{"compound": "a-SiO2 (4.1 OH/nm²)", "system": "band of the skeletal bend at N bonded to two C and Hf (mixed with the skeletal bend at Hf bonded to two N and two O; 2 modes per cell) at the reacting site after the step O-H* + O-Hf(NEtMe)3* → (O)2Hf(NEtMe)2* + HNEtMe (earlier: Hf(NEtMe)4 binds at O-H and loses NEtMe as HNEtMe), slab model with a cell area of 1.5 nm²", "method": "GGA-PBEsol", "remark": "not checked against measurements; one small patch, and a learned potential made the glass; the product may have lower forms; rough, from few k-points", "IR intensity per cell summed over both in-plane directions [km/mol]": 27}
{"compound": "wurtzite GaN with 16.7% Gd on the cation sublattice", "system": "(0001) film, εxx = εyy = -2%, single SQS cell (Ga40Gd8N48)", "method": "DFT-LDA", "remark": "the same calculation in r2SCAN+rVV10 missed its lab check", "high-frequency relative permittivity ε∞ perpendicular to c": 6.17, "ε∞ parallel to c": 6.39}
{"compound": "bare Al(110) following fluorine adsorption, 6.7 × 10¹⁴ cm⁻² F added", "system": "reaction F(g) → F(surface), in-plane supercell area: 0.90 nm2", "method": "rev-vdW-DF2//r²SCAN+rVV10", "remark": "r2SCAN+rVV10 missed its lab check; a rebuilt layer, which a real surface needn't reach", "mean ΔE_rxn from zero up to this coverage [eV]": -5.73}
{"compound": "β-Si3N4(0001) functionalized with NH2 at 6.0/nm² and NH at 6.0/nm²", "system": "band of the antisymmetric N-C stretch of CH3 bonded to N (mixed with the skeletal bend at Si bonded to C and three N; 2 modes per cell) at the reacting site after the step N-H* + SiMe2(NMe2)2 → N-SiMe(NMe2)2* + CH4, slab model with a cell area of 1.5 nm²", "method": "GGA-PBEsol", "remark": "not checked against measurements; the product may have lower forms", "infrared band strength per cell for out-of-plane polarisation [km/mol]": 7.6}
{"compound": "La-doped layered hexagonal GaN (16.7% of cation sites, layers held flat)", "system": "+1% biaxial strain relative to the wurtzite phase's (0001) plane, one Ga40La8N48 SQS cell", "method": "r²SCAN+rVV10", "mean qB(Ga) [e]": 1.62, "mean qB(La) [e]": 1.87, "mean qB(N) [e]": -1.67}
{"compound": "F-substituted beta-Ga2O3 (C2/m, O-site fraction 1.11%, dopant concentration 6.3×10²⁰ cm⁻³)", "system": "periodic supercell, dopant charge state q = 0, site next to 3 Ga (1 on tetrahedral sites), undoped r2SCAN cell parameters, site point group m, SOC not included", "method": "TASK on r²SCAN geometries", "remark": "not checked against measurements; another form is close in energy, and other methods may prefer it", "Fermi energy referenced to the CBM (RBA, dopant-free host, same electron density) [eV]": 0.773, "DOS at the Fermi level in the rigid-band approximation (undoped host, same electron density) [per eV per cm³]": 1.4e+21}
{"compound": "OC(O)CC(O)CFO* → OC(O)CC(O)CO* + F* on Cu(111)", "method": "RPBE//rev-vdW-DF2", "remark": "a lower path, on which other bonds change too, may exist", "energy barrier for the surface reaction from the adsorbed initial state [eV]": 1.40}
{"compound": "TiO2 (anatase, 8 f.u. cell, 1 Si in place of Ti)", "system": "(101) film at +2% biaxial strain, space group Cm, the ideal anatase cell's axes, single domain at 0 K and fixed strain", "method": "DFT-LDA", "remark": "the same calculation in r2SCAN+rVV10 missed its lab check; r2SCAN+rVV10 missed a lab check of how strain shifts anatase's soft mode", "induced out-of-plane polarisation at a field of 1 MV/cm, in the softer sense [μC/cm2]": 2.77, "stored energy density at an out-of-plane field of 1 MV/cm in the softer direction [J/cm³]": 1.38}
{"compound": "hydrogen interstitial defect in amorphous In-Ga-Zn oxide of metal composition In:Ga:Zn = 1:3:6", "system": "154-atom cell, configuration 1", "method": "r²SCAN", "remark": "a learned potential made the glass; the activation energy is too high, to judge by measurements", "long-range diffusion barrier relative to the most stable site, q = +1 [eV]": 1.33}
{"compound": "rock-salt Al0.75Sc0.25N with 6.25% of the cations replaced by Zn and 2.08% of the N atoms removed for charge neutrality", "system": "stress-free, Al33Sc12Zn3N47 SQS supercell, one configuration", "method": "DFT-LDA", "remark": "not checked against measurements", "a lattice parameter [Å]": 4.153}
{"compound": "the gas-phase ion-pair formation e⁻ + NiOCl → NiCl⁺ + O⁻ + e⁻", "method": "r²SCAN-D4//ωB97X-D3(BJ)", "remark": "not checked against measurements", "Eth (thermochemical, 0 K) [eV]": 11.59}
{"compound": "gas-phase dissociative ionization e⁻ + Ge(allyl)Me3 → GeMe3⁺ + allyl + 2 e⁻", "method": "B2GP-PLYP-D3(BJ)//ωB97X-D3(BJ)", "remark": "not checked against measurements", "Eth (thermochemical, 0 K) [eV]": 9.07}
{"compound": "amorphous Al2O3 surface with an OH density of 7.2 nm⁻²", "system": "HfCl4 adsorbed on a full inhibitor layer of (dimethylamino)trimethylsilane (bound by SiMe3(NMe2) + H* → SiC3H9* + C2H7N; 2.7 per nm²), at a gas pressure of 10 Pa, in a 1.11 nm² simulation cell", "method": "transition-state theory on ωB97M-V//r²SCAN+rVV10", "remark": "not checked against measurements; one patch of a glass that a learned potential made; the slab has a lower form; with estimated vibrations", "log10 θ_mol,eq (fractional, non-reactive) at 250 °C": -4.1}
{"compound": "an isolated pair of neutral Y and Te atoms", "system": "lowest electronic state found, relative to the separate atoms", "method": "scalar-relativistic r²SCAN", "remark": "not checked against measurements", "two-body interaction energy at 2.4 Å separation [eV]": -3.648}
{"compound": "clean Mo(110) surface", "system": "MoO2Cl2 adsorbed on a full inhibitor layer of C6H6 (bound by C6H6 → C6H5* + ½ H2; 2.6 per nm²), less one molecule per cell,, 1.54 nm² periodic slab model", "method": "rev-vdW-DF2//r²SCAN+rVV10", "remark": "not checked against measurements", "adsorption energy for molecular (undissociated) adsorption, negative if favorable [eV]": -5.06}
{"compound": "gaseous TaCl4I", "system": "name: tetrachloroiodotantalum", "method": "ωB97M-V//ωB97X-D3(BJ)", "proportion of I 5p character in the vertically ionised molecular orbital [%]": 82, "proportion of Cl 3p character in the vertically ionised molecular orbital [%]": 17, "r.m.s. radius of the orbital that loses an electron on vertical ionisation [Å]": 1.9}
{"compound": "bare Ru(0001)", "system": "(tert-butylimido)tris(dimethylamido)tantalum adsorbed on a full inhibitor layer of aniline (bound by aniline → C6H6N* + ½ H2; 1.9 per nm²), 1.57 nm² cell", "method": "transition-state theory on r²SCAN+rVV10", "remark": "not checked against measurements; with estimated vibrations", "Arrhenius activation energy for molecular desorption (250 °C) [eV]": 1.04, "base-10 logarithm of the Arrhenius A factor for non-dissociative desorption in s⁻¹ at 250 °C": 19.8, "common logarithm of k_des in s⁻¹ for the molecularly adsorbed species leaving intact at 150 °C": 7.4, "common logarithm of k_des in s⁻¹ for the molecularly adsorbed species leaving intact at 250 °C": 9.8, "common logarithm of k_des in s⁻¹ for the molecularly adsorbed species leaving intact at 350 °C": 11.4}
{"compound": "D513 Cu2Al3(11-20) with a flat, clean surface", "system": "primitive surface unit cell", "method": "r²SCAN + Boltzmann transport", "remark": "this method missed its lab check on pure metals", "diffuse scattering fraction 1 - p (0 for specular scattering)": 0.295, "current-direction-averaged slope of film resistivity versus inverse thickness per surface, thick-film limit [μΩ cm nm]": 8.37, "(ρ_film − ρ0)·t/2 for a thick film with two identical surfaces, j ∥ [0001] [μΩ cm nm]": 11.29, "(ρ_film − ρ0)·t/2 for a thick film with two identical surfaces, j ∥ [1-100] [μΩ cm nm]": 5.43, "fraction of drift momentum lost in electron scattering, 1 - p, before relaxation (0 if specular)": 0.267, "dρ/d(1/t) per surface in the thick-film limit for specularity parameter p = 0 [μΩ cm nm]": 28.42}
{"compound": "orthorhombic Ni2Si", "space_group": "Pnma", "system": "Ni-on-Si antisite defect (Ni_Si)", "method": "RPBE + defect scattering theory", "remark": "not checked against measurements", "Tr(Δρ0)/(3c) (c → 0) [μΩ cm per at.%]": 18.8}
{"compound": "gaseous Al(CH2Ph)Cl2", "method": "PBE0-D3(BJ)", "permanent dipole moment [D]": 2.04, "energy of the highest-lying occupied molecular orbital [eV]": -6.90, "computed ε_LUMO − ε_HOMO [eV]": 5.72, "zero-point vibrational energy [kJ/mol]": 319.6, "molar entropy under standard conditions of pressure, 298 K [J/(mol K)]": 429, "harmonic wavenumber of the strongest infrared band [cm⁻¹]": 717}
{"compound": "gas-phase silylation reaction SiH2I2 + Si2H6 → SiH3SiHI2 + SiH4", "method": "ωB97M-V//ωB97X-D3(BJ)", "remark": "not checked against measurements", "ΔH of reaction at 298 K [kJ/mol]": -9.0, "Gibbs free energy change for the reaction at 100 °C and 1 bar [kJ/mol]": -6.2, "Gibbs free energy change for the reaction at 200 °C and 1 bar [kJ/mol]": -5.0, "Gibbs free energy change for the reaction at 300 °C and 1 bar [kJ/mol]": -3.6, "Gibbs free energy change for the reaction at 400 °C and 1 bar [kJ/mol]": -2.1}
{"compound": "cleavage of the Si–O bond in Si(OSiH3)2(CH3)-OSiH3, a molecular model of low-k organosilicate glass, by the NH2O⁻ ion in water", "system": "3 additional explicit H₂O, etchant at 1 mol L⁻¹, associative reaction path", "method": "LC-ωPBE-D3(BJ)/SMD//B3LYP-D4", "remark": "this method missed its lab check; the change with temperature is unreliable", "common logarithm of the transition-state theory (TST) rate per bond per second in 1 molar etchant at 80 °C": 3.6}
{"compound": "orthorhombic NbNiAs2", "space_group": "Pnma", "system": "after r2SCAN structural relaxation, unit cell with b < a < c", "method": "LAK + Boltzmann transport with a constant mean free path", "remark": "the same calculation in r2SCAN missed its lab check", "ordinary Hall coefficient for B ∥ a and ωcτ ≪ 1 at 295 K (RH < 0 for electrons) [×10⁻¹⁰ m³/C]": 6.33, "initial slope dρ_H/dB of the ordinary Hall resistivity for B ∥ b at 295 K (negative if electron-like) [×10⁻¹⁰ m³/C]": 2.75, "normal Hall coefficient at 295 K in a weak magnetic field parallel to c (negative for n-type conduction) [×10⁻¹⁰ m³/C]": -1.64, "ordinary Hall coefficient R0 in the weak-field limit at 295 K, averaged over directions (negative for electron-like carriers) [×10⁻¹⁰ m³/C]": 2.48}
{"compound": "one Nb atom on free-standing monolayer graphene with a V2 defect singly H-terminated at all 4 rim sites", "method": "RPBE on r²SCAN+rVV10 geometries", "remark": "the same calculation in r2SCAN+rVV10 missed its lab check; a lower state that displaces an atom of the sheet isn't counted", "binding strength at the deepest site, measured from the isolated atom (positive if bound) [eV]": 2.53, "most favourable site energy, adatom on the perfect sheet taken as zero [eV]": -1.80}
{"compound": "CH3CH2CH3* → CH3CH2CH2* + H* on Al/Co-terminated CoAl(110)", "method": "harmonic transition-state theory on RPBE//rev-vdW-DF2", "remark": "the reactant is unbound in this method, so this means little", "log10 of the forward rate constant in s⁻¹ at 200 °C": 4.0, "log10 of the forward rate constant in s⁻¹ at 300 °C": 5.4, "log10 of the forward rate constant in s⁻¹ at 400 °C": 6.4}
{"compound": "the gas-phase reaction SiMe3(OMe) + H2O → SiMe2(OH)(OMe) + CH4", "method": "transition-state theory on ωB97M-V//PBE0-D3(BJ)", "remark": "not checked against measurements; the barrier from the reactants' complex may be much higher", "log10 of the pseudo-first-order rate constant in s⁻¹ at 100 Pa of co-reactant and 200 °C": -17.8, "log10 of the pseudo-first-order rate constant in s⁻¹ at 100 Pa of co-reactant and 300 °C": -14.3, "log10 of the pseudo-first-order rate constant in s⁻¹ at 100 Pa of co-reactant and 400 °C": -11.9}
{"compound": "isolated Li⁰–S⁰ atom pair", "system": "lowest-energy state found, with respect to the isolated atoms", "method": "scalar-relativistic CCSD(T)", "remark": "not checked against measurements", "two-body interaction energy at 0.05 Å separation [eV]": 9863.1, "two-body interaction energy at 0.07 Å separation [eV]": 6308.0, "two-body interaction energy at 0.1 Å separation [eV]": 3763.8, "two-body interaction energy at 0.125 Å separation [eV]": 2651.0, "two-body interaction energy at 0.15 Å separation [eV]": 1961.8, "two-body interaction energy at 0.25 Å separation [eV]": 806.2}
{"compound": "vacant O site in amorphous In–Ga–Zn oxide (In:Ga:Zn = 1:3:2)", "system": "168-atom cell, configuration 3", "method": "r²SCAN", "remark": "a learned potential made the glass; not checked against measurements; the RPA puts such levels lower in energy", "(+2/0) charge transition level below the conduction band minimum, between the most stable site of each charge state [eV]": 0.00}
{"compound": "(0001)-oriented GaN with an otherwise H-terminated surface and one Si in place of the nearest top atom of the same kind that is not bound to the reacting site", "system": "reaction NH2* + H* → NH3(g) (recombinative desorption) at two neighbouring top atoms (Ga-NH2 and Ga-H), θ(H) = 3/4, in-plane cell area 1.05 nm²", "method": "HSE06-D3(BJ)//r²SCAN+rVV10", "remark": "not checked against measurements; the surface rearranged as it relaxed", "reaction energy ΔEr to the isolated products [eV]": 2.90, "ΔEr to the adsorbed product state, prior to desorption [eV]": 1.37, "desorption energy of the volatile product [eV]": 1.53}
{"compound": "vacancy-compensated Sb-doped HfO2 in the antipolar Pbca structure, 18.8% Sb on cation sites, 4.69% V_O on O sites", "system": "stress-free, Hf26Sb6O61 SQS supercell, one configuration", "method": "r²SCAN", "remark": "not checked against measurements; a more distorted form of the stress-free antipolar phase is lower", "total energy relative to the ferroelectric orthorhombic phase (Pca21) [meV per formula unit]": 23.4}
{"compound": "bare wurtzite ZnO(10-10)", "system": "N atom (in C6H18HfN3; bonded to 2 C and Hf, and to Zn of the surface; one of 2 alike) of the adsorbed product of the step Hf(NMe2)4 → Hf(NMe2)3* + NMe2*, coverage 0.75 per nm²", "method": "r²SCAN on r²SCAN+rVV10 geometries", "remark": "the product may have lower forms", "ground-state Bader charge of N [e]": -1.25, "Bader atomic charge q(N) in the core-hole final state, hole charge counted [e]": -1.20, "gain in QTAIM electron population of the adsorbate due to the core hole (exaggerates the charge transfer)": 0.27, "highest minus lowest initial-state N 1s core-level shift (CLS) among like atoms [eV]": 0.08}
{"compound": "Si-I", "system": "Pt–N defect pair (Pt_Si–N_Si), charge 0, spin 1/2, about C1 symmetry, nucleus: Pt with 3 Si at 2.33 to 2.37 Å and 1 N at 2.48 Å, part of the defect and with the most spin", "method": "r²SCAN on HSE06 geometries", "remark": "transition-metal guests' couplings missed their lab check; this charge is never the stable one; much of the isotropic part may be the PAW potential's error; the orbital term is left out, and may be large; in a test radical the isotropic part was over 25% off the all-electron value", "isotropic hyperfine interaction a_iso with platinum-195 [MHz]": -387}